HSE06+D3(BJ) gives ZnP2O4H4 in Pmma a calculated maximum bandgap in the neighbourhood of the Fermi energy of 5.790 eV and a calculated E_gap (HOMO-LUMO) of 5.790 eV.

DFT-HSE06 predicts that Ca2MgCoRh in C2/c has a magnetization M of 0.38 μB per atom.